Computed values

With GAM, we obtain for tetragonal Co1 Fe1 Sb2 Ti2 (I-42d) a magnetic moment per atom of 0.15 μ_B/atom. With vdW-DF-C09, we obtain for the (001) facet of monoclinic Ga2 Nb1 V2 (C2/m) (9.7 Å film) a magnetic moment per atom of 0.44 μ_B/atom. With PBEsol+U, we obtain for tetragonal Ni2 P2 Tm1 (I4/mmm) a magnetic moment per atom of 0.21 μ_B/atom. Calculations on VTe2 (R3m) with rev-vdW-DF2 yield a magnetic moment per atom of 0.28 μ_B/atom. Calculations on the (10-10) surface of RhCo (P-3m1) (9.0 Å film) with PBEsol yield a magnetic moment per atom of 0.90 μ_B/atom. Calculations on monoclinic Co4 Rh4 Ru1 (Cm) with r2SCAN yield a magnetic moment per atom of 1.09 μ_B/atom. With HSE12s, we obtain for the (110) facet of tetragonal Ni8 P1 (I4/mmm) (10.3 Å film) (remark: doubtful: the cells may be in different spin or electronic states, so their differences needn't come from the stated change) a magnetic moment per atom of 0.85 μ_B/atom. With PBEsol, we obtain for RbCrVCl6 (P312) a magnetic moment per atom of 0.67 μ_B/atom.